{"compound": "Sn2Ge3SSe4", "space_group": "Cm", "system": "Tl_Sn center (next to 6 Se), substitution level 1/6", "method": "PBEsol", "substitution energy E_sub [eV]": 0.3}